Computed values

Formula & System & Method & Remark & Mean initial-state O 1s binding-energy shift (relative to the same atoms without the defect) [eV] \\
\hline
InGaZnO4 in the amorphous phase & 13 O atoms (those within 4 Å of the defect) at interstitial H (charge -1; as H on metal; nearest metals Zn at 1.7 Å, Zn at 1.8 Å, Ga at 3.0 Å, Ga at 3.0 Å and Zn at 3.2 Å) & r2SCAN meta-GGA & not checked against measurements; a learned potential made the glass; usually not the lowest form at this charge; without the cell's charged background, about 0.2 eV higher per unit of positive charge & -0.15 \\